First-principles data

AgNa2Cl3 (P-3m1)
functional: LDA
E_f: -1.49 eV atom⁻¹

titanium molybdenum boride Ti₃MoB₄ (R3̄m)
functional: PET-OMat-S (machine-learned potential)
E_f: -0.41 eV atom⁻¹

Ti5S6Te4 (P3m1)
functional: PET-OMat-S (machine-learned potential)
remark: doubtful: it includes the strain energy of another functional's geometry
E_f: -1.06 eV atom⁻¹

W₅Ni₄ intermetallic (I4/mmm)
functional: PBEsol
E_f: 0.11 eV atom⁻¹